Calculated properties

According to DFT (PBEsol), the (11-20) surface of In2GaP2As in P3m1 (8.2 Å film) has a surface energy of 0.59 J/m2. According to r2SCAN meta-GGA, the (11-20) facet of delafossite PtCoO2 (film thickness 5.6 Å) has a surface energy of 2.00 J/m2. According to SevenNet-l3i5 (machine-learned potential), the (110) facet of ordered Ge0.5Si0.5O2 in C2221, no. 20 (film thickness 5.1 Å) has a surface energy of 0.54 J/m2. At the MACE-MPA-0 (machine-learned potential) level, the (001) facet of BaTeO3 in P21/m, no. 11 (film thickness 13.5 Å) shows a surface energy of 0.20 J/m2.